{"formula": "ferroelectric orthorhombic HfO2(100) surface", "case": "7.9 Å thick film", "xc": "PBE0@PBE", "valence band maximum below the vacuum level [eV]": 8.71}
{"formula": "KBrF6(11-20) surface", "sg": "R-3", "case": "3.8 Å thick film", "xc": "LDA", "valence band maximum below the vacuum level [eV]": 8.91}
{"formula": "ZrSeS2", "case": "V substituting for Zr (next to 4 S and 4 Se) in a sheet, 1 in 8", "xc": "PBEsol", "remark": "doubtful", "valence band maximum below the vacuum level [eV]": 5.16}
{"formula": "YScInN3(010) surface", "sg": "Imm2", "case": "7.0 Å thick film", "xc": "LDA", "valence band maximum below the vacuum level [eV]": 4.00}
{"formula": "ordered Mg0.75Zn0.25O(11-20) surface", "sg": "R-3m", "case": "7.5 Å thick film", "xc": "PBEsol", "valence band maximum below the vacuum level [eV]": 4.66}
{"formula": "ordered Ga0.5Al0.5N(11-20) surface", "sg": "R3m", "case": "9.4 Å thick film", "xc": "HSEsol", "valence band maximum below the vacuum level [eV]": 6.49}
{"formula": "GeBiSbTe4", "sg": "R3m", "case": "freestanding sheet, 1L", "xc": "HSE06", "remark": "doubtful", "valence band maximum below the vacuum level [eV]": 4.67}
{"formula": "Ga2AlSb3", "sg": "Imm2", "case": "(010) surface, 19.5 Å film", "xc": "PBE", "valence band maximum below the vacuum level [eV]": 4.43}